First-principles data

r2SCAN+rVV10 gives ScTe2 (space group P-3m1, #164) a shear modulus of 5 GPa and a Young's modulus of 15 GPa.
r2SCAN meta-GGA predicts that Tc4Al3 (space group I4/mmm) has a shear modulus of 131 GPa and a Young's modulus of 328 GPa.
DFT (PBEsol) gives ScZr3N (space group Pm-3m) a shear modulus of 69 GPa and a Young's modulus of 177 GPa.
DFT (PBEsol) predicts that BaLa2Ru (space group Pmmn, #59) has a shear modulus of 14 GPa and a Young's modulus of 35 GPa.
r2SCAN meta-GGA gives Na2CuP (space group Cmcm, #63) a shear modulus of 23 GPa and a Young's modulus of 58 GPa.
r2SCAN meta-GGA predicts that iridium triarsenide (space group Im-3, #204) has a shear modulus of 97 GPa and a Young's modulus of 238 GPa.
r2SCAN+rVV10 gives potassium magnesium trichloride (space group Pnma, #62) a shear modulus of 16 GPa and a Young's modulus of 41 GPa.
r2SCAN+rVV10 predicts that dilithium diselenide (space group P-1, #2) has a shear modulus of 15 GPa and a Young's modulus of 39 GPa.